formula  system  method  remark  difference between the polarities in the two interfaces' mean electron barrier (polarized up minus down) [eV]  energy difference between the polarities (polarized up minus down) [J/m²]  voltage on the top electrode that makes both polarities equally stable (to first order) [V]
Ru/o-Hf₀.₅Zr₀.₅O₂/Ru stack in short circuit ((111)-oriented Pca2_1 film, (0001)-oriented metal)  6 cation planes thick, ordered alloy, hcp Ru strained to fit the film, abrupt single-domain model, polarization counted from cubic fluorite, with Sc in place of all the outermost cations and 1/2 O removed for each outermost cation at its top interface  r2SCAN+rVV10  not checked against measurements  -0.12  -0.13  0.19